DFT results

We ran r²SCAN on Li1 O4 Tc1 in Fd-3m and found that its mass density is 3.49 g/cm³, its formation energy with respect to competing phases is 51 meV atom⁻¹ and its energy of cohesion is 4.94 eV atom⁻¹.

We ran r²SCAN on F5 Li4 Na1 in I4/mmm and found that its mass density is 2.69 g/cm³, its formation energy with respect to competing phases is 48 meV atom⁻¹ and its energy of cohesion is 4.26 eV atom⁻¹.

We ran r²SCAN+rVV10 on cubic perovskite BaHfS3 and found that its mass density is 5.55 g/cm³, its formation energy with respect to competing phases is 29 meV atom⁻¹ and its energy of cohesion is 5.76 eV atom⁻¹.

We ran GGA-PBE on La1 Ni1 Pt4 in P-6m2 and found that its mass density is 14.87 g/cm³, its formation energy with respect to competing phases is -5 meV atom⁻¹, its energy of cohesion is 5.89 eV atom⁻¹ and its density of states at the Fermi energy is 0.76 per eV per atom.